First-principles data

Compound; System; Functional; Remark; Infrared intensity (per cell, field normal to the surface) [km/mol]
a-SiO2 (4.1 OH/nm²); "band of the symmetric Si-O stretch of O bonded to two Si (mixed with the skeletal bend at Si bonded to C, Cl and two O; the higher in wavenumber of 2 such; 3 modes per cell) at the reacting site after the step O-H* + O-Si(nPr)Cl2* → (O)2Si(nPr)Cl* + HCl (earlier: Si(nPr)Cl3 binds at O-H and loses Cl as HCl), cell area 1.5 nm²"; GGA-PBEsol; "not checked against measurements; one small patch, and a learned potential made the glass; the product may have lower forms; less sure, as it couples to atoms that were held"; 8.1